formula  space group  system  functional  result
Sc3C2  P-3m1  at 15 GPa  r2SCAN  density of states within about 0.2 eV of the Fermi level 0.262 states/eV per atom
Ca3Sc2O6  I4/mmm  on the lattice of Ca3Al2O6  DD-RSH-CAM  theoretical smallest direct gap 6.189 eV